Calculated properties

| Formula | Space group | System | Method | Remark | Result |
|---|---|---|---|---|---|
| gaseous AlMe2Cl⁻ | - | doublet, anion of: chlorodimethylaluminium (DMAC) | ωB97X-D3(BJ) | - | energy of zero-point vibrations 1.945 eV |
| bond cleavage in gaseous TaF(NH2)⁻ yielding Ta(NH2)⁻ and a neutral F atom | - | - | ωB97M-V//ωB97X-D3(BJ) | not checked against measurements; a ground state's spin is unsure | dissociation energy D_0 7.09 eV |
| pristine NiSi(010) in the Pnma setting with b as the smallest lattice parameter | - | surface Si atom (bonded to 4 Ni and Si, and to Cl of the adsorbate; 0.1 Å above the adsorbate-free surface's top heavy atom; one of 2 alike) beside intact adsorbed SnCl4, adsorbed at an areal density of 0.89/nm² | PBEsol ΔSCF on r2SCAN+rVV10 geometries | its lab check passed, but had no case like this; the thin slab distorts; the surface is metastable, as it has a lower form; partly dissociated, with a bond stretched by over 18%; at best metastable, as a reacted form is lower | Si 2p3/2 core-level binding energy relative to EF (calibrated against one experimental peak) 100.07 eV; Si 2p3/2 chemical shift referenced to the substrate's own Si 2p3/2 line 0.31 eV |
| cyclo[C(CH(CH3)2)CH(O)CHC(CH3)CHCH] adsorbed on Ru(0001) | - | - | rev-vdW-DF2 | - | minimum adsorbate–surface H–Ru distance 1.99 Å; minimum adsorbate–surface C–Ru distance 2.15 Å; minimum adsorbate–surface O–Ru distance 1.97 Å; intramolecular C–H bond length of the adsorbed species 1.15 Å; longest C-C bond length in the adsorbate 1.54 Å; intramolecular C–O bond length of the adsorbed species 1.42 Å |
| (101) face of alpha-cristobalite SiO2 carrying 4.9 hydroxyls per square nanometre as single silanols | - | O atom (in CH2O; bonded to C, and to Si of the surface) of reacted HCHO (turned into CH3O2 (with OH from the slab, on Si)), adsorbed at an areal density of 0.61/nm² | HSE06 ΔSCF on r2SCAN+rVV10 geometries | its lab check passed, but had no case like this; other products may be lower | O 1s XPS binding energy referred to the vacuum level of the surface before adsorption and calibrated to a single measured peak 538.09 eV; O 1s chemical shift referenced to the substrate's own O 1s line 0.14 eV |
| single Mo interstitial in H-free a-SiOC containing 9% C | - | ensemble mean over amorphous models, lowest-energy site in each | PBEsol on r2SCAN geometries | not checked against measurements; the glass is a bond-switching model | (2+/3+) CTL above the VBM 0.17 eV; (1+/2+) CTL above the VBM 1.08 eV; (0/1+) CTL above the VBM 2.21 eV |
| hydrogenated amorphous carbon (a-C:H, 36 at.% H, C96H54 cell) | - | one NH3 molecule, guest in the most stable position of one cell, its centre 2.67 Å from the nearest atom of the empty glass, nearest guest–host pair H–H at 2.36 Å | r2SCAN on r2SCAN+rVV10 geometries | not checked against measurements; the glass is a bond-switching model; for the intact gas, which may also react with the glass | incorporation energy relative to the isolated gas species (negative if bound) -0.22 eV |
| gaseous FeI(CO)4 | - | name: tetracarbonyliodoiron | ωB97M-V//ωB97X-D3(BJ) | not checked against measurements; the double hybrid and the other functionals disagree; probably a little low, as the bonds to iodine come out too short | VEA 1.80 eV; vertical detachment energy (VDE) of the anion 3.32 eV |
| rutile tin dioxide | - | Ti_Sn defect, charge state 0, defect concentration 1×10²⁰ cm⁻³, orientational average | r2SCAN + T-matrix and Boltzmann transport | this method missed its lab check | decrease in the lattice contribution to the thermal conductivity at room temperature 10 %; 300 K thermal resistivity rise due to defects 2.4 m K/kW |
| amorphous InGaZnO4 of low density (4.75 g/cm³) | - | In atom (bonded to 5 O and 1 H; to 6 O without the defect; 2.12 Å from the defect) at an O vacancy holding two H (charge +2; as one H on metal and a hydroxyl; the missing O was bonded to 2 In, 1 Ga and 1 Zn; nearest metals Ga at 1.9 Å, In at 2.2 Å, In at 2.6 Å, Zn at 2.6 Å and Zn at 3.5 Å) | LAK on r2SCAN geometries | such values missed their lab check, which had only other elements; a learned potential made the glass | C_Q (e²qQ/h) of ¹¹⁵In 331 MHz |
| 3C-silicon carbide | F-43m, cubic | B_Si defect, 3C host, spin-1/2 center in the 0 charge state, symmetry close to C_3v | PBEsol on HSE06 geometries | - | total spin population on the B atoms 0.03 electrons; total spin population on the C atoms 0.88 electrons; total spin population on the Si atoms 0.09 electrons |
| amorphous In-Ga-Zn oxide (In:Ga:Zn = 1:1:4) | - | H atom (neighbours Zn at 1.63 Å (which has 3 O), Zn at 1.95 Å (3 O); nearest O at 2.60 and 2.63 Å) at an O vacancy holding two H (charge 0; as two H on metals; the missing O was bonded to 1 In and 3 Zn; nearest metals Zn at 1.9 Å, Zn at 2.1 Å, Zn at 2.3 Å, In at 2.6 Å and Zn at 3.1 Å) | r2SCAN | such values missed their lab check, which had only other elements; a learned potential made the glass | C_Q (e²qQ/h) of ²H 0.046 MHz; EFG tensor asymmetry 0.52 |
| gaseous Ru(cymene)(tmm) | - | cymene: p-cymene, tmm: trimethylenemethane | PBE0-D3(BJ) | - | shortest bond length from the central Ru to a ligand C atom 2.028 Å; maximum Ru-C bond length (center to ligand) 2.224 Å; IAO atomic charge at the Ru centre 0.64 e; q(Ru) from Bader analysis, central atom 0.66 e |
| N_O in amorphous In-Ga oxide (In:Ga = 1:1) | - | O site, d(In–O) = 2.05, 2.06, 2.09 Å in the defect-free cell | DD-PBE0 | a learned potential made the glass; not checked against measurements, and a related check on crystals missed; one site in one model | (1-/1+) CTL below the CBM 0.78 eV; (1-/1+) CTL above the VBM 2.67 eV |
| neutral Al atom interacting with a neutral Tl atom in vacuum | - | lowest state found, a positive value means Tl is the positive end of the dipole | scalar-relativistic r2SCAN | - | electric dipole moment at an internuclear distance of 1.2 Å 0.08 D; electric dipole moment at an internuclear distance of 1.3 Å 0.19 D; electric dipole moment at an internuclear distance of 1.4 Å 0.25 D; electric dipole moment at an internuclear distance of 1.5 Å 0.30 D; electric dipole moment at an internuclear distance of 1.6 Å 0.31 D; electric dipole moment at an internuclear distance of 1.8 Å 0.31 D |
| diamond cubic silicon | Fd-3m, cubic | (Li_i + V_Si) complex, charge +1, spin 1, about Cs symmetry, nucleus: Si with 3 Si at 2.31 to 2.35 Å and 1 Li at 2.46 Å, with the most spin, mean of 2 alike | HSE06 | the isotropic part lacks core polarization | ²⁹Si HFC Axx (principal value of smallest magnitude) -16.7 MHz; median-magnitude eigenvalue of A(²⁹Si) -17.4 MHz; largest-magnitude principal value of the ²⁹Si hyperfine tensor -91.9 MHz |
| Co3ZrB2 | P6/mmm, hexagonal | - | RPBE | not checked against measurements; the lattice has imaginary phonons at 295 K in one or more functionals | ballistic-limit conductance per cross-sectional area, current crossing the (0001) plane 1.16 ×10¹⁵ S/m²; ballistic-limit conductance per cross-sectional area, current crossing the (10-10) plane 0.415 ×10¹⁵ S/m²; ballistic-limit conductance per cross-sectional area, current crossing the (11-20) plane 0.409 ×10¹⁵ S/m²; ballistic-limit conductance per cross-sectional area, current crossing the (10-11) plane 0.998 ×10¹⁵ S/m²; mean ballistic G/A, averaged over all planes 0.738 ×10¹⁵ S/m² |
| clean RuAl(110) | - | N atom (bonded to 3 C, and to Ru of the surface) of intact adsorbed NMe3, adsorbed at an areal density of 1.00/nm² | PBEsol ΔSCF on r2SCAN+rVV10 geometries | not checked against measurements | core-level N 1s binding-energy shift (relative to N bonded to 3 C in gaseous NMe3, after adding the adsorbate-free surface's work function) 0.17 eV |
| zinc-blende GeSi | F-43m, cubic | Cd_Ge defect | DD-RSH-CAM | - | nearest-neighbor Cd-Si distance (charge state 0) 2.44 Å; off-center distance of the Cd dopant, charge state 0 0.04 Å; nearest-neighbor Cd-Si distance (charge state -1) 2.45 Å; off-center distance of the Cd dopant, charge state -1 0.02 Å; nearest-neighbor Cd-Si distance (charge state -2) 2.45 Å; off-center distance of the Cd dopant, charge state -2 0.02 Å |
| B at the coincidence interface of Rh(111) with N-terminated TiN(111) | - | one solute atom per 1.00 nm², matched at 16:13 surface cells, rotated by 13.9°, TiN strained by -0.4% and -0.4% | r2SCAN | not checked against measurements; an idealized interface, with no sites tried inside the TiN | min E_seg vs. interstitial solute in bulk Rh (E_seg < 0: segregation favored) -0.16 eV |
| Pt vacancy on Al-terminated fluorite PtAl2(111) | - | non-reconstructed surface, lowest-γ termination | r2SCAN | not checked against measurements | E_f^eff at 300 °C (relative to stoichiometric bulk) 1.63 eV |
| CH2NH* → CH2* + NH* step on the Si-terminated ZrSi2(021) slab (bulk axes ordered c < a < b) | - | - | harmonic transition-state theory on r2SCAN+rVV10//rev-vdW-DF2 | the same calculation in rev-vdW-DF2 missed its lab check on barriers | 200 °C forward rate constant, log10(k/s⁻¹) 4.2; 300 °C forward rate constant, log10(k/s⁻¹) 5.8; 400 °C forward rate constant, log10(k/s⁻¹) 7.0; log10 of the reverse rate constant in s⁻¹ at 300 °C, per site at unit coverages -4.3; log10 of the reactive sticking coefficient at 300 °C 0.0 |
| tetraberyllium boride | P4/nmm, tetragonal | structure optimized with r2SCAN | HSE06 + Boltzmann transport with a constant mean free path | not checked against measurements | transverse orbital magnetoresistance ratio averaged over three axes for field times mean free path of 100 T nm 0.23 %; transverse orbital magnetoresistance ratio averaged over three axes for field times mean free path of 1000 T nm 11 %; orbital contribution to the longitudinal magnetoresistance at Bλ = 100 T nm, averaged over x, y and z 0.087 %; orbital contribution to the longitudinal magnetoresistance at Bλ = 1000 T nm, averaged over x, y and z 4.5 % |
| amorphous HfO2 surface with an OH density of 6.7 nm⁻² | - | reaction O-H* + Ru(EtCp)2 → O-Ru(EtCp)* + EtCpH (Ru(EtCp)2 = bis(ethylcyclopentadienyl)ruthenium) at a full inhibitor layer of trimethoxy(propyl)silane (bound by Si(nPr)(OMe)3 + H* → SiC5H13O2* + CH4O; 2.5 per nm²), less one molecule per cell,, slab cell with a surface area of 1.19 nm² | optB88-vdW//r2SCAN+rVV10 | not checked against measurements; a surface atom is drawn up, over an unknown barrier; one patch of a glass that a learned potential made; the separated products may be too high | reaction energy including product desorption, relative to the separated reactants 2.59 eV |